crystal, space group, case, theory, result
tetragonal AuCu₄Zn₄, "I4/mmm, No. 139", "Hg_{Zn}, 1 out of 12", r²SCAN+SOC, "near-Fermi-level density of states (DOS, window half-width ≈ 0.4 eV) 0.280 states/eV per atom"
orthorhombic Mg₃Cd₃Zn₂O₈, "Amm2, No. 38", -, PBEsol, a-axis lattice constant 3.141 angstrom; unit-cell parameter b 6.317 angstrom; unit cell dimension c 17.68 angstrom
Sc2AsSb, R-3m, "(11-20) surface, 5.9 Å film", HSE06, "near-Fermi-level density of states (DOS, window half-width ≈ 0.2 eV) 0.276 states/eV per atom"
tetragonal CaMn₄Ge₆, "I-42m, No. 121", -, MACE-MPA-0 (machine-learned potential), lowest optical phonon frequency at Γ (imaginary shown as negative) 50.26 cm-1
cubic strontium yttrate, "Fd-3m, No. 227", "In_{Y}, 1 out of 8", r2SCAN, a-axis lattice constant 9.743 angstrom; ⟨d⟩ from the doped site to its 6 NNs 2.235 angstrom; ΔV_atom/V_atom -1.134 %
trigonal RaPtBiO₆, "P312, No. 149", "Oᵢ[0], calculated in a cell of 27 atoms", r2SCAN, greatest distance moved by any host atom 0.142 angstrom
orthorhombic Ga₂SeS, "Pmn2₁, No. 31", -, rVV10, mean atomic volume 24 Å³ per atom
trigonal In₄GaAlSb₆, "P3m1, No. 156", -, HSE06, theoretical maximum bandgap in the neighbourhood of the Fermi energy 0.257 eV; theoretical HOMO-LUMO energy gap ΔEHL 0.257 eV